First-principles data

| crystal | space group | case | method | remark | result |
|---|---|---|---|---|---|
| half-Heusler PtMgSb | - | - | r2SCAN with spin–orbit coupling | not checked against measurements | (ħω_p)² 34.5 eV² |
| AlPd | P213 | - | r2SCAN with spin–orbit coupling + Boltzmann transport | the same calculation in r2SCAN missed its lab check | resistivity due to electron-phonon scattering at 295 K 13.4 micro-ohm cm; resistivity due to electron-phonon scattering at 373 K 17.5 micro-ohm cm; resistivity due to electron-phonon scattering at 673 K 32.3 micro-ohm cm |
| In-Ga-Zn oxide (amorphous, 2:1:3 metal atomic ratio) | - | Zn atom (bonded to 4 O; 2.31 Å from the defect) at interstitial H (charge -1; as H on metal; nearest metals Zn at 1.6 Å, Zn at 1.9 Å, Zn at 2.1 Å, Zn at 2.3 Å and Zn at 3.0 Å) | LAK on r2SCAN geometries | such values missed their lab check; a learned potential made the glass; usually not the lowest form at this charge | nuclear quadrupole coupling constant C_Q of ⁶⁷Zn -29.7 MHz |
| bare Co(0001) | - | reaction Hf(NMe2)4 → Hf(NMe2)3* + NMe2* (Hf(NMe2)4 = tetrakis(dimethylamido)hafnium) at a full inhibitor layer of butanethiol (bound by BuSH → C4H9S* + ½ H2; 6.1 per nm²), less one molecule per cell,, 1.47 nm² cell, gas at 10 Pa | transition-state theory on r2SCAN+rVV10 | not checked against measurements; a structure isn't fully relaxed; a surface atom is drawn up, over an unknown barrier; from a constrained structure, not a true saddle; with estimated vibrations | base-10 logarithm of the Arrhenius A factor for reaction from the adsorbed precursor state in s⁻¹ at 250 °C 9.9; log10(k/s⁻¹) from the adsorbed state at 250 °C -32.1 |
| HF2⁻-induced Si–O bond scission in Si(CH3)(OH)2–OH (low-k OSG cluster model) in aqueous solution | - | plus 3 explicit H2O, etchant conc. 1 M, proceeding associatively | DLPNO-CCSD(T)/CBS//B3LYP-D4 plus ωB97M-V/SMD solvation | this method missed its lab check | G_rel of the reactant complex (RC) at 25 °C, with the infinitely separated reactants set to zero 11.5 kJ/mol; G_rel of the Si–F bond-forming, H-transfer transition state TS1 (25 °C, zero at separated reactants) 71.5 kJ/mol; G_rel of the 1st intermediate (adduct, T = 25 °C, referenced to separated reactants) 43.6 kJ/mol; ΔG(separated reactants → TS2) at 25 °C with 2 H transfers in TS2 60.4 kJ/mol; Gibbs free energy change from the separated reactants to the second intermediate, an adduct, at 25 °C 41.4 kJ/mol; G_rel of the 3rd intermediate (adduct, T = 25 °C, zero at isolated reactants) 40.1 kJ/mol |
| Si0.5Ge0.5(100)-(2×1), with one H on each dimer atom | - | C atom (in C12H15Ru; bonded to 2 H and 2 C; one of 2 alike) of reacted (benzene)(1,3-cyclohexadiene)ruthenium (turned into C12H15Ru (with H from the slab, on Si)), coverage 0.82 per nm² | HSE06 ΔSCF on r2SCAN+rVV10 geometries | its lab check passed, but had no case like this; one random arrangement of the alloy; other products may be lower | C 1s core ionization energy (relative to the vacuum level of the surface with no adsorbate, calibrated using one experimental peak) 289.71 eV |
| gas-phase reaction HfCl4(OH2) → HfCl4 + H2O | - | - | a collision-limit estimate on CCSD(T)//PBE0-D3(BJ) | not checked against measurements | log10 of the upper limit to the high-pressure-limit rate constant (s⁻¹) at 200 °C 9.6; log10 of the upper limit to the high-pressure-limit rate constant (s⁻¹) at 300 °C 10.7; log10 of the upper limit to the high-pressure-limit rate constant (s⁻¹) at 400 °C 11.4 |
| Si-I | - | H_i–N_Si complex, charge 0, C3v symmetry, atom: the defect's N, with 3 Si and 1 H as neighbours | r2SCAN | - | on-site force constant along the stiffest axis (all other atoms fixed) 19.3 eV/Å²; on-site force constant along the intermediate principal axis (all other atoms fixed) 18.7 eV/Å²; smallest eigenvalue of the on-site force-constant matrix with all other atoms held fixed 6.46 eV/Å² |